DFT results

formula & space group & system & theory & result \\
\hline
Ba2Mg3Al & R-3m & - & PBEsol & DOS within ~0.4 eV of EF 0.807 states/eV per atom \\
IrPtSi4 & Fddd & - & HSE06 & DOS within ~0.4 eV of EF 0.173 states/eV per atom \\
Ir9NiV2 & No. 123 & neutral Va_Ni defect, 48-atom host supercell & mBEEF & DOS within ~0.4 eV of EF 0.849 states/eV per atom \\
Ru2Si2Zr & No. 139 & neutral Si_Zr defect, 25-atom host supercell & r2SCAN & DOS within ~0.4 eV of EF 0.422 states/eV per atom \\
Pd12Sn3Ta & No. 123 & Sb_Sn defect (site 2 of 2), 1 out of 6 & GAM & DOS within ~0.4 eV of EF 0.367 states/eV per atom \\
δ-Al3Pd2 & - & Ge_Al defect (11-fold site), 1 out of 27 & HSE06 & DOS within ~0.4 eV of EF 0.204 states/eV per atom \\
ScTe & P63/mmc & Nb substituting for Sc, 1 in 16 & PBEsol & DOS within ~0.4 eV of EF 0.671 states/eV per atom \\
GaMg2Ti & No. 123 & neutral Ga_Mg defect, 32-atom host supercell & r2SCAN+rVV10 & DOS within ~0.4 eV of EF 0.495 states/eV per atom \\
TiPtCu4 & F-43m & - & r2SCAN+SOC & DOS within ~0.4 eV of EF 0.464 states/eV per atom \\
Heusler AlCo2Ti & - & Hg_Al defect, 1 out of 8 & r2SCAN & DOS within ~0.4 eV of EF 0.431 states/eV per atom; spin polarization near the Fermi level 55.04 %; net μ_spin per cell 7.061 Bohr magnetons; maximum atom-resolved spin moment 0.829 Bohr magnetons \\
Ru2Co7Cu7 & P3m1 & Ir substituting for Co (site 5 of 7), 14.3% Ir & HSE06 & DOS within ~0.4 eV of EF 0.405 states/eV per atom; spin polarization near the Fermi level -16.32 %; net μ_spin per cell 12.05 Bohr magnetons; maximum atom-resolved spin moment 2.155 Bohr magnetons \\
AlIn3SbTe3 & Immm & - & PBEsol & DOS within ~0.4 eV of EF 0.344 states/eV per atom \\